Calculated properties

Q: What does r2SCAN+rVV10 with HSE06 band edges give for the TaS₂/1L PdSe₂ contact (remark: this method failed a lab check: a barrier's change between two contacts, against spectra)?
A: The electron barrier is 1.783 eV and the hole barrier is 0.462 eV.

Q: What does r2SCAN with HSE06 band edges give for InAlP₂(001) covered by VCoSi (remark: this method failed its lab check)?
A: The electron barrier is 1.11 eV and the hole barrier is 1.12 eV.

Task: estimate the r2SCAN+rVV10 with HSE06 band edges result for In(101) on YAlO3(001) (orthorhombic perovskite structure).
Answer: electron barrier 3.07 eV

Q: What does r2SCAN+rVV10 with HSE06 band edges give for Nb₃Te₄(10-10) (P6₃/m) on InGaP₂(001) (P-4m2) [zincblende (100)] (remark: this method failed a lab check: a barrier's change between two metals on one substrate)?
A: The electron barrier is 1.20 eV and the hole barrier is 0.58 eV.

Q: What does r2SCAN+rVV10 with HSE06 band edges give for Al(111) on top of Pb-terminated PbTiO₃(100)?
A: The electron barrier is 0.70 eV.

Task: estimate the r2SCAN+rVV10 with HSE06 band edges result for FeAl₃Si₂(110) (Pbcn) on PbTiO₃(100) (P4mm) (remark: this method failed a lab check: a barrier's change between two metals on one substrate).
Answer: electron barrier 0.31 eV and hole barrier 2.55 eV

Q: What does r2SCAN with HSE06 band edges give for AlGaAs₂(001) covered by ZrNi₃ (remark: this method failed its lab check)?
A: The electron barrier is 0.78 eV and the hole barrier is 0.96 eV.

Task: estimate the r2SCAN with HSE06 band edges result for In₂AsP(001) covered by Y (remark: this method failed a lab check: a barrier's change between two contacts on one III–V crystal; this method failed a lab check: a barrier's change between two nitrides or other such compounds on Si or Ge).
Answer: electron barrier -0.41 eV and hole barrier 1.16 eV

Q: What does r2SCAN with HSE06 band edges give for BP(001) covered by GdB₂ (remark: this method failed its lab check; 4f levels left out)?
A: The electron barrier is 1.23 eV and the hole barrier is 0.71 eV.

Q: What does r2SCAN with HSE06 band edges give for β-Ga₂O₃(100) covered by HfRh₃ (remark: this method failed its lab check)?
A: The electron barrier is 0.60 eV and the hole barrier is 3.58 eV.

Task: estimate the r2SCAN with hybrid band edges result for the amorphous Hf₀.₈Mg₀.₂O₁.₈/4H-SiC insulator-semiconductor interface (remark: a learned potential made the glass; this method failed a lab check: barrier for electrons).
Answer: electron barrier 0.843 eV

Task: estimate the r2SCAN with HSE06 band edges result for SiGe(001) covered by Zr₂Si.
Answer: electron barrier 0.50 eV and hole barrier 0.54 eV

Task: estimate the r2SCAN with hybrid band edges result for the amorphous Ho₀.₉Zr₀.₁O₁.₁₃N₀.₂₈/GaN insulator-semiconductor interface (remark: a learned potential made the glass; this method failed a lab check: barrier for electrons; 4f levels left out).
Answer: electron barrier 1.25 eV

Q: What does r2SCAN with HSE06 band edges give for Si(110) covered by NiSi, with As segregation (remark: this method failed its lab check)?
A: The electron barrier is 0.31 eV and the hole barrier is 0.80 eV.

Task: estimate the r2SCAN with HSE06 band edges result for Ga₂AsP(001) covered by TaB (remark: this method failed its lab check).
Answer: electron barrier 0.95 eV and hole barrier 0.86 eV

Task: estimate the r2SCAN with HSE06 band edges result for 6H-SiC(000-1) covered by CuAl (remark: this method failed its lab check).
Answer: electron barrier 2.26 eV and hole barrier 0.65 eV